First-principles data

Crystal; Case; Theory; Remark; Thermodynamically stable charge state with E_F at the valence band maximum of amorphous HfO₂ [e]; Stable charge state at the CBM of amorphous HfO₂ [e]
an O vacancy with added 2 H near the interface of amorphous HfO2 on amorphous SiO2; 1.2 Å into the amorphous HfO2 from interface 1; DFT-HSE06; "one site in one model; shallow levels aren't counted; the passivant doesn't stay bonded at the defect"; 4; 0.00